DFT results

Q: What does r2SCAN give for a neutral Pt-on-Mg antisite defect in tetragonal Mg2Pt9Ni in P4/mmm, #123 (supercell of 48 atoms) (remark: doubtful)?
A: The net spin moment of the cell is 4.688 μB.

Task: estimate the r2SCAN result for a neutral P vacancy in NaGeP in R3m (48-atom cell) (remark: doubtful).
Answer: net spin moment of the cell 0.500 μB and largest spin moment on one atom 0.045 μB

Q: What does PBEsol give for substitutional Gd on the Pb site (site 1 of 2) in orthorhombic Pb3O4 (red lead) in Pbam, #55 (1 in every 12 substituted) (remark: doubtful)?
A: The net spin moment of the cell is 6.984 μB and the largest spin moment on one atom is 6.837 μB.

Task: estimate the DD-r2SCANH result for substitutional Cr on the Mn site in rhombohedral Tl2MnSnCl6 in R-3, #148 (1 in every 4 substituted) (remark: not the ground state).
Answer: net spin moment of the cell 19 μB and largest spin moment on one atom 4.575 μB

Task: estimate the r2SCAN result for the neutral S vacancy (next to 3 La) in orthorhombic BaLa2S4 in Cmcm, #63 (supercell of 28 atoms) (remark: doubtful: the moment doesn't fit the electron count, so bands are partly filled on this k-mesh).
Answer: net spin moment of the cell 1.111 μB and largest spin moment on one atom 0.069 μB

Task: estimate the SCAN+rVV10 result for a neutral As vacancy (next to 4 In) in In3AlP2As2 in P3m1 (32-atom cell) (remark: doubtful: the moment doesn't fit the electron count, so bands are partly filled on this k-mesh).
Answer: net spin moment of the cell 0.725 μB and largest spin moment on one atom 0.075 μB

Q: What does r2SCAN+rVV10 give for the neutral O vacancy (2-fold site) in glaserite-type K3ScV2O8 (supercell of 42 atoms)?
A: The net spin moment of the cell is 2 μB and the largest spin moment on one atom is 1.135 μB.

Task: estimate the r2SCAN+D3(BJ) result for a neutral Si vacancy (4-fold site) in Si6C5Ge in C222 (48-atom cell) (remark: doubtful: the cell isn't fully relaxed).
Answer: net spin moment of the cell 2 μB and largest spin moment on one atom 0.384 μB